First-principles data

* Au2SnF8 [P-1], electrons: r2SCAN with spin–orbit coupling Seebeck coefficient at 600 K and a carrier concentration of 1e+18 cm⁻³ -805 uV/K, Seebeck coefficient at 600 K and a carrier concentration of 1e+19 cm⁻³ -606 uV/K, Seebeck coefficient at 600 K and a carrier concentration of 1e+20 cm⁻³ -408 uV/K, Seebeck coefficient at 600 K and a carrier concentration of 1e+21 cm⁻³ -204 uV/K
* PdCuO₂ [Pmna], at 300 K: DFT (r2SCAN) phononic part of the thermal conductivity for heat flow along the crystallographic a axis 58 W/(m K), κ_L along b 58 W/(m K), phonon thermal conductivity parallel to c 63 W/(m K)
* BeZnS₂ [I4̄2d]: DFT (r2SCAN) (remark: signs depend on the cell's orientation) ionic contribution to the clamped EO tensor element r63 -0.08 pm/V, ionic contribution to the clamped EO tensor element r41 0.11 pm/V
* IrNdGe [Pnma]: DFT (r2SCAN) electron-phonon interaction constant λ_el-ph 0.63, share of the total EPC constant due to the three lowest-frequency phonon branches 23 %, superconducting transition temperature neglecting 4f magnetic moments 2.0 K, superconducting transition temperature from an anisotropic calculation without 4f moments 2.1 K, superconducting transition temperature from the McMillan equation without 4f moments 2.2 K, Allen–Dynes T_c neglecting 4f magnetic moments 2.3 K
* SrHfGeO5 [C2/c], holes: r2SCAN with spin–orbit coupling maximum power factor divided by relaxation time at 300 K 30 ×10¹⁰ W/(m K² s), maximum power factor divided by relaxation time at 600 K 38 ×10¹⁰ W/(m K² s), maximum power factor divided by relaxation time at 900 K 40 ×10¹⁰ W/(m K² s)
* ZnCaSi₂N₄ [I4̄], at 300 K: DFT (r2SCAN) median heat-carrier MFP 57 nm, median heat-carrier speed 4.7 km s⁻¹, median τ of heat-carrying phonons 11 ps
* WDyO₄Cl [C2/m]: hybrid DFT (HSE06) ion-clamped dielectric constant 3.23, refr. index 1.80, birefringence magnitude 0.097, reflectivity below the band gap 0.081, electronic contribution to the polarizability 12.3 Å³ per formula unit
* AgMg2InSe4 [I-42m], electrons: HSE06 with spin–orbit coupling maximum power factor divided by relaxation time at 300 K 1.7 ×10¹⁰ W/(m K² s), maximum power factor divided by relaxation time at 600 K 4.6 ×10¹⁰ W/(m K² s), maximum power factor divided by relaxation time at 900 K 8.1 ×10¹⁰ W/(m K² s)
* ordered Zr₀.₇₅Ti₀.₂₅S₂ [R3̄m], at 300 K: r2SCAN+rVV10 phononic part of the thermal conductivity for heat flow along the crystallographic a axis 7.1 W/(m K), κ_L along b 7.1 W/(m K), phonon thermal conductivity parallel to c 1.7 W/(m K)
* La₂TeS₂ [P3̄m1]: r2SCAN and r2SCAN+rVV10 static ε_r 14.8
* MgVC₂O₆ [R3̄], at 300 K: r2SCAN+U phonon frequency below which 50% of the heat is carried 135 1/cm, phonon frequency below which 90% of the heat is carried 254 1/cm
* Ag₂SiTe₃ [Cc]: r2SCAN with spin–orbit coupling (remark: The undoped crystal's own electrons and holes change the coefficient by 10 μV/K or more up to 10¹⁸ per cm³ at 600 K and up to 10¹⁹ at 900 K, and the second set's often at heavier doping and lower temperature too. Those values hang on the gap, and on giving electrons and holes the same relaxation time. r2SCAN usually makes a gap too narrow. HSE06 gives these bands a gap of 0.94 eV) intrinsic σ/τ along the most conductive axis at 300 K 1.9e-05 ×10¹⁸ per Ω m s, intrinsic σ/τ along the most conductive axis at 600 K 0.015 ×10¹⁸ per Ω m s, intrinsic σ/τ along the most conductive axis at 900 K 0.20 ×10¹⁸ per Ω m s, intrinsic conductivity per relaxation time σ/τ at 300 K along the second most conductive axis 8.9e-06 ×10¹⁸ per Ω m s, intrinsic conductivity per relaxation time σ/τ at 600 K along the second most conductive axis 0.0075 ×10¹⁸ per Ω m s, intrinsic conductivity per relaxation time σ/τ at 900 K along the second most conductive axis 0.094 ×10¹⁸ per Ω m s
* Sr₃GeO₅ [P4/ncc], free carriers (electrons): r2SCAN with spin–orbit coupling Seebeck coefficient at 900 K and a carrier concentration of 1e+18 cm⁻³ -523 uV/K, Seebeck coefficient at 900 K and a carrier concentration of 1e+19 cm⁻³ -327 uV/K, Seebeck coefficient at 900 K and a carrier concentration of 1e+20 cm⁻³ -147 uV/K
* NaSrP [P-62m]: r2SCAN+rVV10 distance between the nearest sodium and phosphorus atoms 2.90 angstrom, distance between the nearest strontium and phosphorus atoms 3.17 angstrom
* Ta₃N₅ [Cmcm]: DFT (r2SCAN) average on-site harmonic force constant for tantalum 384 N/m, average on-site harmonic force constant for nitrogen 280 N/m
* ZnCaSrSbAs [Cmc2₁], at 300 K: r2SCAN+rVV10 median heat-carrier MFP 27 nm, median heat-carrier speed 2.2 km s⁻¹, median τ of heat-carrying phonons 11 ps
* InBiBa₂O₆ [Fm3̄m]: HSE06 with spin–orbit coupling undoped conductivity σ divided by scattering time τ at 600 K 0.0019 ×10¹⁸ per Ω m s, undoped conductivity σ divided by scattering time τ at 900 K 0.065 ×10¹⁸ per Ω m s
* TaY₃O₇ [C222₁], at 300 K: DFT (r2SCAN) median heat-carrier MFP 21 nm, median heat-carrier speed 3.0 km s⁻¹, median τ of heat-carrying phonons 6.0 ps
* DyO₂H₂Cl [P2₁/m], holes: hybrid DFT (HSE06) Seebeck coefficient at 900 K and a carrier concentration of 1e+18 cm⁻³ 769 uV/K, Seebeck coefficient at 900 K and a carrier concentration of 1e+19 cm⁻³ 570 uV/K, Seebeck coefficient at 900 K and a carrier concentration of 1e+20 cm⁻³ 374 uV/K, Seebeck coefficient at 900 K and a carrier concentration of 1e+21 cm⁻³ 192 uV/K
* HfLa₂O₅ [Cmcm], at 300 K: DFT (r2SCAN) lattice thermal conductivity along the a axis within a single 100 nm grain 4.8 W/(m K), κ_L along b in a single 100 nm grain 2.8 W/(m K), intragrain lattice thermal conductivity along c for a grain size of 100 nm 4.5 W/(m K)
* C₁₆H₁₆I₂O₁₄Zn₂ [C2], holes: HSE06 with spin–orbit coupling (remark: The holes are so heavy that they may hop rather than move in bands, which the calculation assumes) Seebeck coefficient at 300 K and a carrier concentration of 1e+18 cm⁻³ 671 uV/K, Seebeck coefficient at 300 K and a carrier concentration of 1e+19 cm⁻³ 473 uV/K, Seebeck coefficient at 300 K and a carrier concentration of 1e+20 cm⁻³ 274 uV/K, Seebeck coefficient at 300 K and a carrier concentration of 1e+21 cm⁻³ 68 uV/K
* IrSi3P3 [P21]: r2SCAN with spin–orbit coupling carrier concentration n = p in the undoped material at 900 K 1.6e+16 per cm³
* Sr2GdSbO6 [P21/c]: DFT (r2SCAN) formation enthalpy -2.89 eV per atom
* Te₂SO₄F₆ [P2₁2₁2₁]: DFT (r2SCAN) refractive index for light polarized along the a axis 1.576, refractive index for polarisation parallel to the b-axis 1.651, refractive index for light polarized along the c axis 1.671
* InCd₂AgS₄ [I4̄2m]: r2SCAN+rVV10 average on-site harmonic force constant for silver 47 N/m, average on-site harmonic force constant for cadmium 97 N/m, average on-site harmonic force constant for indium 164 N/m, average on-site harmonic force constant for sulfur 132 N/m
* Ag₃ScP₂O₈ [C2/m], holes: HSE06 with spin–orbit coupling (remark: The holes are so heavy that they may hop rather than move in bands, which the calculation assumes) Seebeck coefficient at 300 K and a carrier concentration of 1e+18 cm⁻³ 776 uV/K, Seebeck coefficient at 300 K and a carrier concentration of 1e+19 cm⁻³ 578 uV/K, Seebeck coefficient at 300 K and a carrier concentration of 1e+20 cm⁻³ 379 uV/K, Seebeck coefficient at 300 K and a carrier concentration of 1e+21 cm⁻³ 181 uV/K
* half-Heusler CoTiSb: DFT (r2SCAN) wavenumber of the highest-lying longitudinal polar phonon 329 1/cm
* AlRhY₄ [F4̄3m]: DFT (r2SCAN) one-dimensional rms displacement of Y atoms at 298 K 0.096 angstrom, one-dimensional rms displacement of Rh atoms at 298 K 0.099 angstrom, one-dimensional rms displacement of Al atoms at 298 K 0.101 angstrom
* MoSr₂O₄ [Immm]: r2SCAN+U cell volume per atom 14.3 Å³ per atom
* CdK₄Br₆ [R3̄c]: hybrid DFT (HSE06) ion-clamped dielectric constant 2.84, refr. index 1.68, birefringence magnitude 0.005, reflectivity below the band gap 0.065, electronic contribution to the polarizability 32.2 Å³ per formula unit
* CaAgSb [Pnma], electrons: r2SCAN with spin–orbit coupling (remark: The undoped crystal's own electrons and holes change the coefficient by 10 μV/K or more up to 10¹⁹ per cm³ at 300 K, up to 10¹⁹ at 600 K and up to 10²⁰ at 900 K, and the second set's often at heavier doping and lower temperature too. Those values, of which some even have their sign reversed, hang on the gap, and on giving electrons and holes the same relaxation time. r2SCAN usually makes a gap too narrow. HSE06 gives these bands a gap of 0.33 eV) Seebeck coefficient at 900 K and a carrier concentration of 1e+18 cm⁻³ 4 uV/K, Seebeck coefficient at 900 K and a carrier concentration of 1e+19 cm⁻³ -39 uV/K, Seebeck coefficient at 900 K and a carrier concentration of 1e+20 cm⁻³ -210 uV/K, Seebeck coefficient at 900 K and a carrier concentration of 1e+21 cm⁻³ -107 uV/K
* Bi₂ErO₄Br [P4/mmm], holes: hybrid DFT (HSE06) Seebeck coefficient at 300 K and a carrier concentration of 1e+18 cm⁻³ 556 uV/K, Seebeck coefficient at 300 K and a carrier concentration of 1e+19 cm⁻³ 359 uV/K, Seebeck coefficient at 300 K and a carrier concentration of 1e+20 cm⁻³ 175 uV/K, Seebeck coefficient at 300 K and a carrier concentration of 1e+21 cm⁻³ 65 uV/K